DFT results

| Crystal | Symmetry | Theory | Result |
|---|---|---|---|
| AlPaVO6 | P312 | DFT (r2SCAN) | magnitude of CQ(V) 7.60 MHz; highest NQR transition frequency for V 1.62 MHz; Vzz(O) -3.75 ×10²¹ V/m²; EFG asymmetry (O) 0.46; magnitude of CQ(O) 2.32 MHz; highest NQR transition frequency for O 0.671 MHz |
| B2CoMnY | I-4m2 | DFT (r2SCAN) | magnitude of CQ(B) 1.06 MHz; highest NQR transition frequency for B 0.545 MHz |